Computed values

w-BN, (10-10) facet, 8.8-Å-thick slab | DFT-PBEsol | calculated band gap 3.69 eV [measured: bulk BN (hexagonal, P63/mmc): band gap = 6.4 eV (approximate)]
Cd4ZnS2Se3 in Imm2 | optB88-vdW | effective mass of electrons 0.08 m_0
HgInGaTe4 in I-4, Si substituting for In, 1 in 5 | DFT-PBE (remark: doubtful) | substitutional energy 1.28 eV
monoclinic Al<sub>6</sub>NP<sub>2</sub>As<sub>3</sub> in No. 8 | GFN1-xTB (tight binding) | mean atomic volume 19.8 Å³ per atom
cubic CrTe in No. 225, (001) facet, 11.4-Å-thick slab | DFT-PBE | vacuum work function 4.28 eV
marcasite FeS2 in Pnnm, neutral Fe-on-S antisite, under +2% of biaxial strain in the (001) plane, 24-atom cell, Fe-rich | SevenNet-0 (machine-learned potential) | E<sub>form</sub> 1.61 eV
rhombohedral ordered PbS<sub>0.6</sub>Se<sub>0.4</sub> in No. 166, (11-20) facet, 8.5-Å-thick slab | DFT (LDA) | E<sub>vac</sub> − E<sub>CBM</sub> 3.81 eV
Na2SeO in P4/mmm, neutral O vacancy, 32-atom cell, from the pure elements | SevenNet-l3i5 (machine-learned potential) | E<sub>form</sub> -0.20 eV
orthorhombic VPtNi in No. 44, (100) facet, 6.6-Å-thick slab | DFT-PBEsol | vacuum work function 4.68 eV
Bi2Sb2STeSe4 in Cm | DFT (LDA) (remark: doubtful: it includes the strain energy of another functional's geometry) | energy of mixing ΔE<sub>mix</sub> (reference states: Bi<sub>2</sub>Sb<sub>2</sub>STe<sub>5</sub> and Bi<sub>2</sub>Sb<sub>2</sub>SSe<sub>5</sub>, both in space group C2/m) 3.267 meV per atom
monoclinic BiSb<sub>3</sub>Se<sub>3</sub>Te<sub>3</sub> in No. 8 | DFT (LDA) (remark: doubtful: it includes the strain energy of another functional's geometry) | energy of mixing ΔE<sub>mix</sub> (reference states: Sb<sub>4</sub>Se<sub>3</sub>Te<sub>3</sub> and Bi<sub>4</sub>Se<sub>3</sub>Te<sub>3</sub>, both in space group C2/m) -0.919 meV per atom
monoclinic ordered In<sub>0.6</sub>Ga<sub>0.4</sub>As in No. 8, neutral As-site vacancy (next to 3 Ga and 1 In), supercell size: 30 atoms | DFT-r2SCAN | avg. 1NN radial relaxation around the defect (+ outward, − inward) -0.147 Å | max. displacement of host atoms 0.934 Å